Simulation summary

r²SCAN gives a Zn atom (neighbours O at 1.96, 2.01, 2.09, 2.12 and 2.16 Å; nearest metal Zn at 2.92 Å) in amorphous indium gallium zinc oxide with an atomic ratio of In:Ga:Zn = 4:2:3 (quenched sample no. 4, free of defects) (remark: not checked against measurements; a learned potential made the glass) a ΔEB(Zn 1s, initial state) with respect to the pristine-film Zn average of -0.25 eV. HSE gives a Si vacancy near the interface of pseudomorphic Si0.5Ge0.5 on Si(001) (0.7 Å into the Si0.5Ge0.5 from interface 1, at a site bonded to 2 Ge + 2 Si) (remark: one site in one model; shallow levels aren't counted) a stable charge state at the VBM of Si0.5Ge0.5 of 0.00 e and a stable charge state at the CBM of Si0.5Ge0.5 of -2 e.